First-principles data

Rb5SrBr6 (C2/m); r2SCAN+rVV10; Sr–Br nearest-neighbor distance 3.11 angstrom; Rb–Br nearest-neighbor distance 3.46 angstrom
MoCrAs2 (Imm2); r2SCAN meta-GGA; Cr–As nearest-neighbor distance 2.50 angstrom; Mo–As nearest-neighbor distance 2.53 angstrom